Calculated properties

formula, system, method, remark, reverse activation energy relative to the separately adsorbed products [eV]
splitting of surface-bound Si2H6 into 2 surface-bound SiH3 fragments on molybdenum(110) with a pre-existing oxygen coverage of 10.7 atoms per nm², surface cell area 1.12 nm², RPBE//rev-vdW-DF2, "the layer rearranges into a higher form than its reference, and a lower one may exist; an adsorbed state may be short-lived; the layer has a lower arrangement that the search missed", 2.19